{"compound": "Pd5InSe", "space_group": "P4/mmm", "method": "SG4", "electronic density of states near the Fermi level (within about 0.4 eV) [states/eV per atom]": 0.425}
{"compound": "Hf3SiC", "space_group": "Cmcm, no. 63", "method": "r²SCAN+SOC", "electronic density of states near the Fermi level (within about 0.2 eV) [states/eV per atom]": 0.473}
{"compound": "La2CuAl6Si4", "space_group": "R-3m", "system": "Sr substituting for La, 1 in 8", "method": "PBEsol", "ΔE_sub [eV]": 0.64}
{"compound": "tetragonal YOCl(1 0 0)", "system": "9.7 Å slab", "method": "optB88-vdW", "remark": "doubtful: it includes the strain energy of another functional's geometry", "surface energy σ [J/m²]": 1.03}
{"compound": "ordered Sc0.875Al0.125N", "space_group": "P2/m, no. 10", "system": "V_N^{×} center (site 1 of 4), 32-atom cell, μi = μi(pure element)", "method": "r²SCAN+rVV10", "remark": "doubtful: it includes the strain energy of another functional's geometry", "formation energy E_f [eV]": 4.34}
{"compound": "SrMoNiP2", "space_group": "I-4m2, no. 119", "system": "V_P^{×} center, simulation box of 25 atoms", "method": "r²SCAN+rVV10+SOC", "electronic density of states near the Fermi level (within about 0.4 eV) [states/eV per atom]": 0.571}
{"compound": "TaNi2P2(11-20)", "space_group": "P-3m1, no. 164", "system": "14.6 Å slab", "method": "PBEsol", "calculated energy band gap [eV]": 0.00}
{"compound": "Y6PSe3S2(0 1 0)", "space_group": "C2/m, no. 12", "system": "17.7 Å slab", "method": "r²SCAN+rVV10", "vacuum work function [eV]": 2.57}
{"compound": "Zr2TiS4Se2", "space_group": "Cm, no. 8", "method": "rev-vdW-DF2", "volume per atom [Å³ per atom]": 22.2}
{"compound": "CdPSe2S", "space_group": "C2/m, no. 12", "system": "two-dimensional (2D) nanosheet, number of layers: 1", "method": "HSE06+D3", "cleavage energy [J/m²]": 0.20}
{"compound": "ordered Hf0.75Ti0.25Te2", "space_group": "R-3m, no. 166", "system": "two-dimensional (2D) nanosheet, number of layers: 1", "method": "rVV10", "vacuum work function [eV]": 4.95}
{"compound": "ordered Sc3Hf0.5Zr0.5O6", "space_group": "Pm, no. 6", "method": "r2SCAN", "average distance from Zr to its 8 nearest neighbors [Å]": 2.306, "average distance from Hf to its 8 nearest neighbors [Å]": 2.277}
{"compound": "Nb3Pd2(1 0 1)", "space_group": "I4/mmm, no. 139", "system": "8.3 Å slab", "method": "PBEsol", "electronic density of states near the Fermi level (within about 0.2 eV) [states/eV per atom]": 1.029}
{"compound": "YCuSi", "space_group": "P63/mmc, no. 194", "system": "V_Y^{×} center, simulation box of 24 atoms", "method": "r2SCAN", "average outward movement of the atoms coordinating the defect site [Å]": -0.022, "largest host-atom relaxation distance [Å]": 0.057}
{"compound": "FeIr2(1 0 0)", "space_group": "C2/m, no. 12", "system": "4.7 Å slab", "method": "PBEsol+DMFT", "remark": "not the ground state", "calculated energy band gap [eV]": 0.00}
{"compound": "InB2P2As", "space_group": "P3m1, no. 156", "system": "Se_As center, substitution level 1/4", "method": "PBEsol", "ΔE_sub [eV]": 1.07}
{"compound": "Pt5AgZn6(0 1 0)", "space_group": "Cmmm, no. 65", "system": "12.0 Å slab", "method": "vdW-DF2", "vacuum work function [eV]": 5.13}
{"compound": "VWCr2", "space_group": "Fm-3m", "system": "(110) surface, 6.2 Å film", "method": "r2SCAN", "average nearest-neighbor distance ⟨dNN⟩ [Å]": 2.513, "geometric slab thickness excluding atomic radii [Å]": 4.102, "shortest interatomic distance [Å]": 2.499}
{"compound": "ZrCoSi", "space_group": "Pnma, no. 62", "method": "HSE06", "electronic density of states near the Fermi level (within about 0.4 eV) [states/eV per atom]": 0.484}
{"compound": "MgSc2Br6", "space_group": "C2/m", "method": "rVV10", "volume per atom [Å³ per atom]": 26.8}
{"compound": "Li2RhAl", "space_group": "F-43m, no. 216", "method": "SCAN+rVV10", "remark": "doubtful", "optical extinction coefficient at a wavelength of 589 nm": 3.855}
{"compound": "Y4Zn3Al", "space_group": "Pmmm", "system": "neutral Y vacancy (next to 2 Al and 6 Zn), 32-atom cell", "method": "r2SCAN", "remark": "doubtful: the cell, or its vacuum, may be too small for this result", "average outward movement of the atoms coordinating the defect site [Å]": 0.454, "largest host-atom relaxation distance [Å]": 1.035}
{"compound": "MgPd5Al4", "space_group": "P4/mmm", "system": "(101) surface, 8.9 Å film", "method": "r2SCAN", "surface energy σ [J/m²]": 1.82}
{"compound": "MgPb3S2Se2", "space_group": "R-3m", "system": "(10-10) surface, 4.7 Å film", "method": "r2SCAN", "electron affinity χ [eV]": 3.05}